Calculated properties

compound, symmetry, system, functional, remark, result
Ag2S3 (100), "Fdd2, orthorhombic", 15.0 Å film, HISS, -, electron affinity 4.02 eV
BaCuSi (001), "P213, cubic", 6.5 Å film, PBEsol, -, surface energy 0.83 J/m²
Cd4HgO5, "C2/m, monoclinic", "O-site N (next to 6 Cd), 1 in 15", LDA, -, density of states within about 0.4 eV of the Fermi level 0.325 states/eV per atom
Hf2GaN (11-20), "R3m, rhombohedral", 7.9 Å film, HSE06, -, work function 3.34 eV
MgSc2Sn2, P4/mbm, "(100) surface, 7.4 Å film", r2SCAN+rVV10, -, density of states within about 0.2 eV of the Fermi level 0.602 states/eV per atom
MgTiF6, R-3, "Ga substituting for Ti, 1 in 4", PET-OMat-S (machine-learned potential), -, substitution energy 6.83 eV
Sc4AgZn, "P4/mmm, tetragonal", -, PET-OMat-S (machine-learned potential), -, elastic constant C44 47.68 GPa; Poisson's ratio (Hill average) 0.289; longitudinal speed of sound in a polycrystal 4.832 km/s; transverse speed of sound in a polycrystal 2.630 km/s; elastic Debye temperature 313.9 K
CdSn3Se4 (10-10), "R-3m, rhombohedral", 3.6 Å film, HSE06, -, electron affinity 4.23 eV
Ti2IrGe2 (100), "C2/m, monoclinic", 8.7 Å film, HISS, -, work function 4.41 eV
Ca2Ag3In2, "C2/m, monoclinic", -, LDA, -, density of states within about 0.2 eV of the Fermi level 0.531 states/eV per atom
TlGe3SbTe5, Cm, "I substituting for Te (site 3 of 5), 1 in 15", r2SCAN, -, calculated widest gap near the Fermi level 0.204 eV; calculated gap between filled and empty levels 0.000 eV
RuNi3Al4, P4/mmm, "(110) surface, 8.3 Å film", r2SCAN+rVV10, -, surface energy 2.12 J/m²
Hf3RhS6 (11-20), "R-3, rhombohedral", 9.1 Å film, HSE03, doubtful: it includes the strain energy of another functional's geometry, surface energy 0.58 J/m²
W3Mo2S10, Cm, "sheet, 1 layer", HISS, -, electron affinity 4.15 eV
Ti2WRu, P4/mmm, "(110) surface, 6.5 Å film", HSE06, -, density of states within about 0.2 eV of the Fermi level 1.037 states/eV per atom
Li2CdGe, Fm-3m, -, r2SCAN+rVV10, -, density of states within about 0.2 eV of the Fermi level 0.321 states/eV per atom; mean Fermi velocity 8.619 10⁵ m/s
NbAgGa2, "P4/mmm, tetragonal", "Ga-site Al, 1 in 16", HSE06, -, density of states within about 0.4 eV of the Fermi level 0.217 states/eV per atom
In3Si3PTe8, "P1, triclinic", close pair, r2SCAN+D3(BJ)-ATM, doubtful: it includes the strain energy of another functional's geometry, interaction energy of the pair (negative for attraction) 0.058 eV
Hf2Nb3C2N3 (100), "C2/m, monoclinic", 4.6 Å film, r2SCAN, -, surface energy 3.81 J/m²
Ca2Ni12P7, "P-6, hexagonal", "Ca-site Mg (15-fold site), 1 in 4", PBEsol, -, substitution energy 1.38 eV
CsCl-type cobalt monosilicide, "Pm-3m, cubic", "Co-site Pd, 1 in 16", WC, doubtful, net spin moment of the cell 6.813 μB
Zr5Pb3Sb, "P63/mcm, hexagonal", "neutral Zr vacancy (7-fold site), 36-atom cell, from the pure elements", BEEF-vdW, doubtful: it includes the strain energy of another functional's geometry, formation energy 1.46 eV
Mn5Co, P-62m, -, r2SCAN, doubtful: it includes the strain energy of another functional's geometry, formation energy 0.46 eV per atom
AgInGeO4, "I-4, tetragonal", -, PBEsol, -, formation energy -1.25 eV per atom